r²SCAN gives a neutral germanium-on-tantalum antisite (14-fold site) in Hf2Ta3Ge4 in P21/c (36-site supercell) a density of states within about 0.4 eV of the Fermi level of 0.348 states/eV per atom. PET-OMat-S (machine-learned potential) predicts that the (1 1 0) surface of Hf2RhAu3 in P4mm (7.4 Å thick film) has a surface energy of 1.34 J/m². LDA gives In6BiSb2Se3 in C2/m (remark: doubtful: the cell and its end members may not have kept one structure) an energy of mixing from In2SbSe and In2BiSe in the P4/mmm structure of 0.053 meV/atom. HISS predicts that NaInGe2O6 in C2/c has a calculated widest gap near the Fermi level of 5.487 eV and a calculated gap between filled and empty levels of 5.487 eV. HLE17 predicts that CoC14N2H18O5 in Pm has a largest spin moment on one atom of 0.993 μB. r2SCAN+rVV10 gives an iridium substitutional on cobalt in NbCo4Cu in F-43m (site fraction 1/16) a density of states within about 0.4 eV of the Fermi level of 0.882 states/eV per atom, a spin polarisation near the Fermi level of -46.21 %, a net spin moment of the cell of 20.52 μB and a largest spin moment on one atom of 1.675 μB. r²SCAN predicts that a magnesium substitutional on scandium in SrScSb in P4/nmm (site fraction 1/8) has a substitution energy of 0.76 eV. r²SCAN gives BaAu3Si in R3m a lattice constant a of 6.801 Å, a lattice constant c of 8.736 Å, a density of 10.77 g/cm³, a mean distance to the nearest neighbour of 2.627 Å and a shortest distance between two atoms of 2.428 Å.